| compound | space group | case | method | remark | theoretical band gap Eg [eV] | measured |
|---|---|---|---|---|---|---|
| Heusler MnCo2Si | Fm-3m | at 7.5 GPa | DFT-r2SCAN | - | 0.00 | MnCo2Si (full-Heusler, Fm-3m) at ambient pressure: band gap = 0 eV (metallic, no gap) |
| LuScO3 | #156 | - | DFT-PBEsol | - | 3.58 | - |
| AlNaRb2F6 | #225 | in the K2NaAlF6 lattice | DFT-PBE | - | 7.25 | - |
| HgMg3S4 | Pm | at 4.5 GPa | HSE06@PBE | - | 2.97 | - |
| berndtite (SnS2) | #164 | - | PBE0 | - | 2.65 | band gap = 2.3 eV (hexagonal) |
| AlPO4 | I-4 | +1% biaxial strain in the (001) plane | GW (G0W0@PBE) | - | 9.01 | unstrained AlPO4 (phase not stated): optical gap = 8.1 eV |
| Ga3InTe4 | #156 | - | DFT-PBEsol | doubtful: the gap is so narrow that the bands may be crossed or inverted | 0.12 | - |
| W2HfTaN4 | #25 | Pmm2 atomic arrangement with 44% mixed pairs | DFT-r2SCAN | - | 0.00 | - |
| AlB3N2P2 | #156 | -2.4% (0001) biaxial strain | GFN1-xTB (tight binding) | - | 0.00 | - |
| Ti3Mo3Al2C4 | P3m1 | at 2.5 GPa | DFT-r2SCAN | - | 0.00 | - |
| WZ AlAs | - | - | GW (G0W0@PBE) | - | 2.37 | AlAs (sphalerite, F-43m): band gap = 2.23 eV (298 K) |
| CsRbLi4Cl6 | C2/m | -1% biaxial strain in the (001) plane | HSE06@PBE | - | 6.47 | - |